Simulation summary

Within LAK on r2SCAN geometries, an O atom (bonded to 2 Ga and 1 Zn; 2.54 Å from the defect) at interstitial H (charge -1; as H on metal; nearest metals Ga at 1.7 Å, Ga at 1.8 Å, Ga at 2.7 Å, Ga at 2.9 Å and Zn at 3.2 Å) in amorphous In-Ga-Zn oxide (In:Ga:Zn = 1:4:1) (remark: such values missed their lab check; a learned potential made the glass; usually not the lowest form at this charge) is found to have a ¹⁷O quadrupolar coupling constant C_Q of 5.02 MHz. Within r2SCAN, an O atom (bonded to 1 In, 1 Ga and 1 Zn; 2.93 Å from the defect) at an O vacancy holding one H (charge -1; as H on metal; the missing O was bonded to 2 In and 1 Zn; nearest metals In at 1.8 Å, In at 1.9 Å, Zn at 2.2 Å, Ga at 3.3 Å and Zn at 3.5 Å) in amorphous InGaZnO4 (cooled at 3 K/ps) (remark: such values missed their lab check; a learned potential made the glass; it may ionize in a larger cell; metals trap two of the electrons, and in HSE06 such forms are almost never as stable as charge +1) is found to have a ¹⁷O quadrupolar coupling constant C_Q of 5.66 MHz and an electric field gradient asymmetry parameter of 0.16. Within LAK on r2SCAN geometries, an O atom (bonded to 3 Ga; 3.12 Å from the defect) at an O vacancy with one H 2.4 Å away (charge -1; as H on metal; the missing O was bonded to 3 Ga; the metals nearest to the vacant site are Ga at 1.4 Å, Zn at 2.0 Å, Ga at 2.3 Å, Zn at 3.0 Å and Ga at 3.2 Å) in amorphous oxide with a metal composition of In:Ga:Zn = 1:2:1 (remark: such values missed their lab check; a learned potential made the glass; metals trap two of the electrons, and in HSE06 such forms are almost never as stable as charge +1) is found to have a ¹⁷O quadrupolar coupling constant C_Q of 5.01 MHz. Within HSE06 on r2SCAN geometries, an O atom (bonded to 1 In and 3 Zn; 3.77 Å from the defect) at an O vacancy (charge +2; the missing O was bonded to 4 Zn; nearest metals Zn at 1.8 Å, Zn at 1.9 Å, Zn at 2.0 Å, Zn at 2.1 Å and Zn at 3.0 Å) in amorphous InZnO_x (In/Zn = 1/3) (remark: such values missed their lab check; a learned potential made the glass) is found to have a ¹⁷O quadrupolar coupling constant C_Q of -2.69 MHz. An O atom (bonded to 3 In and 1 Zn; 2.91 Å from the defect) at an O vacancy holding two H (charge 0; as two H on metals; the missing O was bonded to 4 In; nearest metals In at 1.7 Å, In at 2.4 Å, In at 2.4 Å, In at 2.8 Å and Zn at 3.7 Å) in amorphous In-Zn oxide (In:Zn = 2:1) was studied in r2SCAN (remark: such values missed their lab check; a learned potential made the glass; includes a lasting rearrangement of the glass), where its ¹⁷O quadrupolar coupling constant C_Q equals 2.97 MHz and its electric field gradient asymmetry parameter equals 0.36. Within HSE06 on r2SCAN geometries, an O atom (bonded to 3 Ga; 2.65 Å from the defect) at an O vacancy holding one H (charge +1; as H on metal; the missing O was bonded to 3 Ga and 1 Zn; nearest metals Ga at 1.7 Å, Ga at 2.1 Å, Ga at 2.3 Å, Zn at 2.8 Å and Ga at 3.5 Å) in amorphous GaZnO_x (Ga/Zn = 5/1) (remark: such values missed their lab check; a learned potential made the glass) is found to have a ¹⁷O quadrupolar coupling constant C_Q of 5.92 MHz. An O atom (bonded to 1 In and 2 Ga; 3.00 Å from the defect) at an O vacancy with one H 4.3 Å away (charge -1; as H on metal; the missing O was bonded to 1 In and 2 Ga; the metals nearest to the vacant site are Ga at 1.6 Å, Ga at 1.7 Å, In at 1.8 Å, Ga at 2.7 Å and Ga at 4.2 Å) in amorphous InGaO_x (In/Ga = 1/1) was studied in r2SCAN (remark: such values missed their lab check; a learned potential made the glass; metals trap two of the electrons, and in HSE06 such forms are almost never as stable as charge +1), where its ¹⁷O quadrupolar coupling constant C_Q equals 4.69 MHz and its electric field gradient asymmetry parameter equals 0.55. An O atom (bonded to 3 In; 3.59 Å from the defect) at interstitial H (charge -1; as a hydroxyl; nearest metals In at 2.4 Å, In at 2.5 Å, In at 2.5 Å, In at 2.6 Å and Ga at 3.0 Å) in amorphous InGaO_x (In/Ga = 2/1) was studied in r2SCAN (remark: such values missed their lab check; a learned potential made the glass; metals trap two of the electrons, and in HSE06 such forms are almost never as stable as charge +1; includes a lasting rearrangement of the glass; the sign means little, as η is near 1), where its ¹⁷O quadrupolar coupling constant C_Q equals 2.43 MHz and its electric field gradient asymmetry parameter equals 0.97. Within LAK on r2SCAN geometries, an O atom (bonded to 1 Ga and 2 Zn; 3.02 Å from the defect) at an O vacancy (charge +2; the missing O was bonded to 3 Ga and 1 Zn; nearest metals Ga at 2.4 Å, Ga at 2.4 Å, Ga at 2.5 Å, Zn at 2.7 Å and Zn at 3.0 Å) in amorphous GaZnO_x (Ga/Zn = 2/1) (remark: such values missed their lab check; a learned potential made the glass; includes a lasting rearrangement of the glass) is found to have a ¹⁷O quadrupolar coupling constant C_Q of 5.15 MHz. An O atom (bonded to 3 Ga; 3.85 Å from the defect) at an O vacancy (charge +2; the missing O was bonded to 3 Ga; nearest metals Ga at 1.9 Å, Ga at 1.9 Å, Ga at 2.0 Å, Ga at 3.5 Å and Ga at 3.6 Å) in amorphous InGaO_x (In/Ga = 1/5) was studied in r2SCAN (remark: such values missed their lab check; a learned potential made the glass), where its ¹⁷O quadrupolar coupling constant C_Q equals 4.80 MHz and its electric field gradient asymmetry parameter equals 0.81. Within LAK on r2SCAN geometries, an O atom (bonded to 1 In and 2 Ga; 3.09 Å from the defect) at an O vacancy (charge +2; the missing O was bonded to 2 In and 1 Ga; nearest metals In at 1.6 Å, Ga at 2.6 Å, In at 2.6 Å, Ga at 3.1 Å and Ga at 3.6 Å) in amorphous In-Ga oxide (In:Ga = 1:2) (remark: such values missed their lab check; a learned potential made the glass; includes a lasting rearrangement of the glass) is found to have a ¹⁷O quadrupolar coupling constant C_Q of 5.81 MHz. An O atom (bonded to 4 Zn; 3.05 Å from the defect) at an O vacancy (charge 0; the missing O was bonded to 4 Zn; nearest metals Zn at 1.6 Å, Zn at 1.8 Å, Zn at 1.8 Å, Zn at 2.2 Å and Zn at 2.7 Å) in amorphous In-Zn oxide (In:Zn = 1:5) was studied in r2SCAN (remark: such values missed their lab check; a learned potential made the glass; it may ionize in a larger cell; the sign means little, as η is near 1), where its ¹⁷O quadrupolar coupling constant C_Q equals 2.50 MHz and its electric field gradient asymmetry parameter equals 0.94. An O atom (bonded to 2 In and 2 Zn at 1.97 to 2.21 Å) in amorphous InZnO_x (In/Zn = 5/1) (non-defective cell, melt-quench realization 5) was studied in HSE06 on r2SCAN geometries (remark: such values missed their lab check; a learned potential made the glass), where its ¹⁷O quadrupolar coupling constant C_Q equals 1.82 MHz. Within HSE06 on r2SCAN geometries, an O atom (bonded to 1 Ga and 2 Zn; 1.66 Å from the defect) at interstitial H (charge -1; as a hydroxyl; nearest metals Zn at 2.3 Å, Zn at 2.3 Å, Zn at 2.6 Å, Zn at 2.7 Å and In at 2.8 Å) in amorphous oxide with a metal composition of In:Ga:Zn = 1:3:6 (remark: such values missed their lab check; a learned potential made the glass; metals trap two of the electrons, and in HSE06 such forms are almost never as stable as charge +1) is found to have a ¹⁷O quadrupolar coupling constant C_Q of 4.84 MHz. An O atom (bonded to 2 In and 2 Zn; 2.45 Å from the defect) at interstitial H (charge +1; as a hydroxyl; nearest metals Zn at 2.5 Å, Zn at 2.5 Å, Zn at 2.5 Å, Zn at 2.6 Å and Zn at 2.8 Å) in amorphous oxide with a metal composition of In:Ga:Zn = 5:1:6 was studied in r2SCAN (remark: such values missed their lab check; a learned potential made the glass; includes a lasting rearrangement of the glass), where its ¹⁷O quadrupolar coupling constant C_Q equals -1.95 MHz and its electric field gradient asymmetry parameter equals 0.62. Within HSE06 on r2SCAN geometries, an O atom (bonded to 3 Ga; 3.12 Å from the defect) (the lower in coupling of 2 such) at an O vacancy (charge +2; the missing O was bonded to 3 Ga; nearest metals Ga at 1.7 Å, Ga at 2.0 Å, Ga at 2.8 Å, Ga at 3.3 Å and Ga at 3.3 Å) in non-crystalline Ga2O3 (remark: such values missed their lab check; a learned potential made the glass; includes a lasting rearrangement of the glass) is found to have a ¹⁷O quadrupolar coupling constant C_Q of 4.00 MHz. Within HSE06 on r2SCAN geometries, an O atom (bonded to 1 In and 3 Zn; 3.31 Å from the defect) at interstitial H (charge +1; as a hydroxyl; nearest metals Zn at 2.2 Å, In at 2.5 Å, In at 2.7 Å, Zn at 2.8 Å and Zn at 2.9 Å) in amorphous InZnO_x (In/Zn = 1/2) (remark: such values missed their lab check; a learned potential made the glass) is found to have a ¹⁷O quadrupolar coupling constant C_Q of -1.58 MHz. An O atom (bonded to 2 In and 1 Ga; 3.18 Å from the defect) at interstitial H (charge -1; as H on metal; nearest metals In at 1.8 Å, In at 3.1 Å, In at 3.4 Å, In at 3.5 Å and In at 3.5 Å) in amorphous In-Ga-Zn oxide (In:Ga:Zn = 4:1:1) was studied in LAK on r2SCAN geometries (remark: such values missed their lab check; a learned potential made the glass; usually not the lowest form at this charge; the sign means little, as η is near 1), where its ¹⁷O quadrupolar coupling constant C_Q equals -2.26 MHz. An O atom (bonded to 4 In at 2.10 to 2.39 Å) in non-crystalline In2O3 (non-defective cell, melt-quench realization 5) was studied in r2SCAN (remark: such values missed their lab check; a learned potential made the glass), where its ¹⁷O quadrupolar coupling constant C_Q equals 2.16 MHz and its electric field gradient asymmetry parameter equals 0.25. An O atom (bonded to 3 Ga at 1.88 to 1.97 Å) in amorphous GaZnO_x (Ga/Zn = 1/1) (non-defective cell, melt-quench realization 8) was studied in r2SCAN (remark: such values missed their lab check; a learned potential made the glass), where its ¹⁷O quadrupolar coupling constant C_Q equals 6.35 MHz and its electric field gradient asymmetry parameter equals 0.39. Within LAK on r2SCAN geometries, an O atom (bonded to 4 In; 3.86 Å from the defect) at an O vacancy holding one H (charge +1; as H on metal; the missing O was bonded to 1 In and 2 Ga; nearest metals Ga at 1.9 Å, Ga at 2.2 Å, In at 2.8 Å, In at 3.4 Å and In at 3.5 Å) in amorphous oxide with a metal composition of In:Ga:Zn = 3:1:1 (remark: such values missed their lab check; a learned potential made the glass) is found to have a ¹⁷O quadrupolar coupling constant C_Q of 1.88 MHz. Within HSE06 on r2SCAN geometries, an O atom (bonded to 1 In and 2 Ga; to 2 In and 2 Ga without the defect; 2.63 Å from the defect) at interstitial H (charge +1; as a hydroxyl; nearest metals Ga at 2.4 Å, Zn at 2.4 Å, Zn at 2.6 Å, In at 2.6 Å and In at 2.7 Å) in amorphous oxide with a metal composition of In:Ga:Zn = 3:2:1 (remark: such values missed their lab check; a learned potential made the glass) is found to have a ¹⁷O quadrupolar coupling constant C_Q of 5.23 MHz. An O atom (bonded to 1 In and 2 Ga; 3.92 Å from the defect) (the higher in coupling of 2 such) at interstitial H (charge -1; as a hydroxyl; nearest metals Zn at 2.3 Å, Ga at 2.5 Å, In at 2.7 Å, In at 3.0 Å and Ga at 3.1 Å) in amorphous oxide with a metal composition of In:Ga:Zn = 2:3:1 was studied in HSE06 on r2SCAN geometries (remark: such values missed their lab check; a learned potential made the glass; it may ionize in a larger cell; metals trap two of the electrons, and in HSE06 such forms are almost never as stable as charge +1; includes a lasting rearrangement of the glass), where its ¹⁷O quadrupolar coupling constant C_Q equals 4.40 MHz. An O atom (bonded to 4 In; 2.94 Å from the defect) (the lower in coupling of 2 such) at an O vacancy holding two H (charge 0; as two H on metals; the missing O was bonded to 4 In; nearest metals In at 2.2 Å, In at 2.2 Å, In at 2.2 Å, In at 2.4 Å and In at 3.7 Å) in amorphous InGaO_x (In/Ga = 3/1) was studied in LAK on r2SCAN geometries (remark: such values missed their lab check; a learned potential made the glass), where its ¹⁷O quadrupolar coupling constant C_Q equals -1.72 MHz.